Computed values

bare CoSi2(111), ending in a Si-Co-Si trilayer, surface Co atom (bonded to 7 Si, and to Al of the adsorbate; 0.6 Å below the adsorbate-free surface's top heavy atom) beside intact adsorbed AlMe2(OiPr), coverage 0.91 per nm² by PBEsol ΔSCF on r²SCAN+rVV10 geometries (remark: its lab check passed, but had no case like this; its calibration, in a metal, may not carry over; at best metastable, as a reacted form is lower) -> core-level Co 2p3/2 binding energy (from the Fermi level, calibrated to one measured line) 778.55 eV
adsorbate-free Co(0001), surface Co atom (bonded to 9 Co, and to O of the adsorbate; 0.2 Å above the adsorbate-free surface's top heavy atom) beside intact adsorbed MeOH, coverage 1.19 × 10¹⁴ cm⁻² by r²SCAN ΔSCF on r²SCAN+rVV10 geometries (remark: its calibration, in a metal, may not carry over; about the mean of a spin-split line) -> core-level Co 2p3/2 binding energy (from the Fermi level, calibrated to one measured line) 778.32 eV
bare Mo(110), Co atom (bonded to 7 C, and to 3 Mo of the surface) of intact adsorbed CoCp(CO)2, coverage 0.89 per nm² by PBEsol ΔSCF on r²SCAN+rVV10 geometries (remark: its lab check passed, but had no case like this; its calibration, in a metal, may not carry over; less sure for a transition metal in a compound) -> core-level Co 2p3/2 binding energy (from the Fermi level, calibrated to one measured line) 779.24 eV
Ru(0001) with 1 ML of H in fcc sites, Co atom (in C3H2CoNO4; bonded to H, 3 C and N, and to Ru of the surface) of reacted Co(CO)3(NO) (turned into C3HCoNO4 (with H from the slab, on H and Ru)), coverage 0.99 × 10¹⁴ cm⁻² by PBEsol ΔSCF on r²SCAN+rVV10 geometries (remark: its lab check passed, but had no case like this; its calibration, in a metal, may not carry over; other products may be lower; less sure for a transition metal in a compound) -> core-level Co 2p3/2 binding energy (from the Fermi level, calibrated to one measured line) 780.07 eV
OH-terminated m-HfO2(-111) (terminal OH: 2.3 nm⁻², bridging OH: 2.3 nm⁻²), Co atom (bonded to 7 C, and to Hf of the surface) of intact adsorbed CoCp(CO)2, coverage 0.76 × 10¹⁴ cm⁻² by PBEsol ΔSCF on r²SCAN+rVV10 geometries (remark: its lab check passed, but had no case like this; its calibration, in a metal, may not carry over; a bond of the surface opens; less sure for a transition metal in a compound) -> core-level Co 2p3/2 binding energy (from the vacuum level of the adsorbate-free surface, calibrated to one measured line) 785.03 eV
clean (110) surface of RuAl, Co atom (in C2CoNO3; bonded to 2 C and N, and to 2 Al of the surface) of reacted Co(CO)3(NO) (split into C2CoNO3 (on Al and Ru) and CO (on Ru)), coverage 1.00 × 10¹⁴ cm⁻² by r²SCAN ΔSCF on r²SCAN+rVV10 geometries (remark: its lab check passed, but had no case like this; its calibration, in a metal, may not carry over; other products may be lower; less sure for a transition metal in a compound) -> core-level Co 2p3/2 binding energy (from the Fermi level, calibrated to one measured line) 778.70 eV
Ir(111) with one fcc-bound O atom per four top-layer Ir atoms (2×2 periodicity), Co atom (bonded to 5 C and Co) of intact adsorbed dicobalt hexacarbonyl tert-butylacetylene, coverage 0.98 × 10¹⁴ cm⁻² by r²SCAN ΔSCF on r²SCAN+rVV10 geometries (remark: its lab check passed, but had no case like this; its calibration, in a metal, may not carry over; at best metastable, as a reacted form is lower; less sure for a transition metal in a compound) -> core-level Co 2p3/2 binding energy (from the Fermi level, calibrated to one measured line) 780.04 eV
bare, unpassivated NiSi(010) (space group No. 62, Pnma setting, b shortest), Co atom (bonded to 3 C and N, and to Si and Ni of the surface) of intact adsorbed Co(CO)3(NO), coverage 0.89 × 10¹⁴ cm⁻² by r²SCAN ΔSCF on r²SCAN+rVV10 geometries (remark: its lab check passed, but had no case like this; the thin slab distorts; the surface is metastable, as it has a lower form; partly dissociated, with a bond stretched by over 18%; its calibration, in a metal, may not carry over; a bond of the surface opens; less sure for a transition metal in a compound) -> core-level Co 2p3/2 binding energy (from the Fermi level, calibrated to one measured line) 779.71 eV